Simulation summary

compound & symmetry & case & method & remark & result \\
\hline
ZnAu & No. 166 & SL with (m, n) = (1, 1) & DFT (PBEsol) & - & density of states N(E) averaged over approximately E_F ± 0.4 eV 0.290 states/eV per atom; isotropically averaged Drude plasma energy 8.381 eV; unscreened plasma energy in the basal plane 7.775 eV; unscreened plasma frequency along c 9.477 eV; direction-averaged ρλ 8.734 10⁻¹⁶ Ω m²; in-plane ρλ product 9.123 10⁻¹⁶ Ω m² \\
In2AlAs3 & Cm & on the lattice of In2AlSb3 & HSE06 hybrid DFT & - & density of states N(E) averaged over approximately E_F ± 0.2 eV 0.247 states/eV per atom \\
CaRhGa3 & No. 107 & - & DFT-LDA & - & density of states N(E) averaged over approximately E_F ± 0.2 eV 0.495 states/eV per atom \\
HfZrS3Te & No. 8 & - & rVV10 & without LO-TO splitting & top zone-centre optical mode 297 cm⁻¹ \\
MgGaPd2 & No. 225 & - & BEEF-vdW & - & lowest zone-centre optic mode frequency (negative when imaginary) 109.1 cm⁻¹ \\
MgSnO3 (magnesium metastannate) & No. 12 & - & r2SCAN meta-GGA & - & ΔH_f -2.24 eV/atom \\
zinc-blende CdTe & F-43m & +4.5% shear strain between [001] and [110] & PET-OMat-S (machine-learned potential) & - & lowest zone-centre optic mode frequency (negative when imaginary) 127.6 cm⁻¹ \\
WMo3N4 & No. 156 & - & DFT (PBEsol) & doubtful & room-temperature resistivity 70.1 micro-ohm cm \\
FeCoAl2 & Fm-3m & at 10 GPa & HSE12 & - & density of states N(E) averaged over approximately E_F ± 0.2 eV 0.217 states/eV per atom; mean carrier speed at the Fermi energy 8.713 10⁵ m/s \\
BaSr3Mg2SbAs3 & No. 8 & - & DFT (PBEsol) & - & calculated E_g 0.79 eV \\
Rb2TlI3 & Immm & +1.5% biaxial strain in the (001) plane & HISS+SOC & - & mean atomic volume 48.9 A^3/atom \\
Hg5S3Te2 & No. 160 & - & PET-OMAD-S (machine-learned potential) & - & mean atomic volume 28.8 A^3/atom \\